DFT results

When an O atom (bonded to 3 In and 1 Zn; 2.61 Å from the defect) at an O vacancy holding one H (charge -1; as H on metal; the missing O was bonded to 4 In; nearest metals In at 2.2 Å, In at 2.3 Å, In at 2.5 Å, In at 2.6 Å and Ga at 3.5 Å) in amorphous In-Ga-Zn-O (In:Ga:Zn = 3:1:1) is calculated with LAK on r2SCAN geometries (remark: such values missed their lab check; a learned potential made the glass; it may ionize in a larger cell; metals trap two of the electrons, and in HSE06 such forms are almost never as stable as charge +1), the C_Q(¹⁷O) is 2.53 MHz.
When an O atom (bonded to 3 In at 2.08 to 2.16 Å) in amorphous In-Ga-Zn-O (In:Ga:Zn = 2:1:1) (defect-free, quenched sample 8) is calculated with LAK on r2SCAN geometries (remark: such values missed their lab check; a learned potential made the glass), the C_Q(¹⁷O) is -2.79 MHz.
We ran LAK on r2SCAN geometries on an O atom (bonded to 3 Ga and 1 Zn; 3.72 Å from the defect) at interstitial H (charge +1; as a hydroxyl; nearest metals Ga at 2.4 Å, Zn at 2.4 Å, Zn at 2.5 Å, Zn at 2.9 Å and Zn at 3.0 Å) in non-crystalline Ga-Zn oxide of metal composition Ga:Zn = 1:2 (remark: such values missed their lab check; a learned potential made the glass; includes a lasting rearrangement of the glass; the sign means little, as η is near 1) and found that its C_Q(¹⁷O) is -3.04 MHz.
We ran LAK on r2SCAN geometries on an O atom (bonded to 3 In and 1 Ga at 1.95 to 2.35 Å) in amorphous In-Ga oxide (In:Ga = 3:1) (defect-free, quenched sample 8) (remark: such values missed their lab check; a learned potential made the glass) and found that its C_Q(¹⁷O) is -1.51 MHz.
When an O atom (bonded to 3 In and 1 Zn; 2.44 Å from the defect) at an O vacancy (charge 0; the missing O was bonded to 1 In and 3 Zn; nearest metals Zn at 1.5 Å, Zn at 1.7 Å, Zn at 1.8 Å, In at 2.8 Å and In at 2.9 Å) in non-crystalline In-Zn oxide of metal composition In:Zn = 1:2 is calculated with r2SCAN (remark: such values missed their lab check; a learned potential made the glass; the sign means little, as η is near 1), the C_Q(¹⁷O) is 2.65 MHz and the quadrupole asymmetry parameter η is 0.95.
When an O atom (bonded to 1 In and 3 Zn at 1.94 to 2.06 Å) in amorphous In-Zn oxide (In:Zn = 1:5) (defect-free, quenched sample 4) is calculated with r2SCAN with semicore states (remark: such values missed their lab check; a learned potential made the glass), the C_Q(¹⁷O) is 1.48 MHz.
When an O atom (bonded to 3 In and 1 Zn; 3.57 Å from the defect) at an O vacancy holding one H (charge +1; as H on metal; the missing O was bonded to 2 In and 1 Ga; nearest metals Ga at 1.7 Å, In at 2.4 Å, In at 2.6 Å, In at 3.3 Å and In at 3.6 Å) in amorphous In-Ga-Zn-O (In:Ga:Zn = 4:1:1) is calculated with HSE06 on r2SCAN geometries (remark: such values missed their lab check; a learned potential made the glass), the C_Q(¹⁷O) is -0.76 MHz.
When an O atom (bonded to 4 In at 2.13 to 2.33 Å) in amorphous In-Zn oxide (In:Zn = 5:1) (defect-free, quenched sample 6) is calculated with LAK on r2SCAN geometries (remark: such values missed their lab check; a learned potential made the glass), the C_Q(¹⁷O) is 1.81 MHz.
We ran HSE06 on r2SCAN geometries on an O atom (bonded to 1 Ga and 2 Zn; 2.73 Å from the defect) at an O vacancy with one H 2.2 Å away (charge -1; as H on metal; the missing O was bonded to 2 In and 1 Zn; the metals nearest to the vacant site are Zn at 1.7 Å, In at 2.0 Å, In at 2.4 Å, Zn at 2.9 Å and Ga at 3.5 Å) in amorphous In-Ga-Zn-O (In:Ga:Zn = 2:1:2) (remark: such values missed their lab check; a learned potential made the glass; metals trap two of the electrons, and in HSE06 such forms are almost never as stable as charge +1) and found that its C_Q(¹⁷O) is 4.04 MHz.
We ran HSE06 on r2SCAN geometries on an O atom (bonded to 2 In and 2 Zn; 2.46 Å from the defect) at interstitial H (charge -1; as H on metal; nearest metals Zn at 1.7 Å, Ga at 2.0 Å, In at 2.2 Å, In at 2.3 Å and Zn at 2.9 Å) in amorphous In-Ga-Zn-O (In:Ga:Zn = 2:3:1) (remark: such values missed their lab check; a learned potential made the glass; usually not the lowest form at this charge) and found that its C_Q(¹⁷O) is 1.81 MHz.
We ran HSE06 on r2SCAN geometries on an O atom (bonded to 4 In; 2.65 Å from the defect) at interstitial H (charge +1; as a hydroxyl; nearest metals In at 2.4 Å, In at 2.6 Å, In at 2.7 Å, In at 2.9 Å and In at 3.0 Å) in amorphous In2O3 (remark: such values missed their lab check; a learned potential made the glass) and found that its C_Q(¹⁷O) is -2.17 MHz.
When an O atom (bonded to 3 In and 1 Ga; 2.89 Å from the defect) at an O vacancy holding one H (charge -1; as H on metal; the missing O was bonded to 4 In; nearest metals In at 2.1 Å, In at 2.2 Å, In at 2.3 Å, In at 2.4 Å and Ga at 2.7 Å) in non-crystalline In-Ga oxide of metal composition In:Ga = 2:1 is calculated with HSE06 on r2SCAN geometries (remark: such values missed their lab check; a learned potential made the glass; it may ionize in a larger cell; metals trap two of the electrons, and in HSE06 such forms are almost never as stable as charge +1), the C_Q(¹⁷O) is -2.77 MHz.